When LuCoGa5 (P4/mmm, no. 123) is calculated with rSCAN, the volume is 16.3 Å³/atom.

We ran HSE06 on Fe14AlPb (Cmmm) (remark: doubtful: the cell isn't fully relaxed) and found that its volume is 13.5 Å³/atom.